According to DFT (PBE), the (100) facet of copper thiogallate [Pmn2₁] (5.7 Å thin film) has a mean nearest-neighbour distance of 2.241 angstrom, a film thickness measured between the outermost atomic centers of 4.337 angstrom and a smallest interatomic separation of 2.185 angstrom.
At the PW91 level, a freestanding sheet of Pt₂Se₃S (remark: doubtful: it includes the strain energy of another functional's geometry) shows an alloy formation energy referenced to the corresponding PtS₂ and PtSe₂ sheets of 6.694 meV atom⁻¹.
According to HSE06 hybrid DFT, a freestanding sheet of GeSb₂Se₂Te₂ [R3m] (1-layer slab) (remark: doubtful) has an E_vac − E_CBM of 5.6 eV.
At the HSE06@PBE level, the (010) facet of K₂NaAlAs₂ [Ibam] (7.6 Å thin film) shows an E_vac − E_CBM of 1.2 eV.
According to HSEsol, a neutral Se vacancy in HfSSe [P3̄m1] (supercell of 24 atoms) has a maximum spin magnetic moment on a single atom of 0.066 Bohr magnetons.
According to PW91, the (11-20) surface of ScInN2 [P3m1] (7.1 Å film) has an E_vac − E_VBM of 4.6 eV.
At the DFT (PBE) level, Nb3RuN4 [P3m1] (under -0.75% of biaxial strain in the (0001) plane) shows a mean density of states in a window of roughly ±0.4 eV centred on EF of 0.478 states/eV per atom.
According to DFT (PBEsol), the (100) facet of HfWNi₄ [C2/m] (11.7 Å thin film) has a mean nearest-neighbour distance of 2.506 angstrom, a film thickness measured between the outermost atomic centers of 10.28 angstrom and a smallest interatomic separation of 2.447 angstrom.
At the DFT-LDA level, the (010) facet of NbWMo [Fmm2] (9.0 Å thin film) shows a mean nearest-neighbour distance of 2.686 angstrom, a film thickness measured between the outermost atomic centers of 6.768 angstrom and a smallest interatomic separation of 2.655 angstrom.
When bulk C (diamond, Fd-3m) is measured, the band gap is 5.5 eV (298 K). According to HSEsol, the (0001) surface of 4H diamond (C) [P63/mmc] (8.3 Å film, hydrogen-capped) has a calculated E_gap of 3.4 eV.
Measurements on Au2O3 (Fdd2) find a formation enthalpy of -13 kJ/mol, or -0.0269 eV/atom. At the DFT (PBEsol) level, Au2O3 [Fdd2] shows a heat of formation of -0.1 eV per atom.
When bulk BiOI (P4/nmm) is measured, the smallest direct gap is 1.94 eV (298 K, optical absorption). At the rev-vdW-DF2 level, a freestanding sheet of tetragonal bismuth(III) oxyiodide (2L) shows a calculated Eg (direct) of 1.819 eV.